First-principles data

Within HSE06 + SOC, electrons in Pt3Ga7 (Im-3m) is found to have a Seebeck coefficient at 300 K (doping 1e+18 per cm³) of -1 μV/K, a Seebeck coefficient at 300 K (doping 1e+19 per cm³) of -1 μV/K, a Seebeck coefficient at 300 K (doping 1e+20 per cm³) of -1 μV/K and a Seebeck coefficient at 300 K (doping 1e+21 per cm³) of 2 μV/K.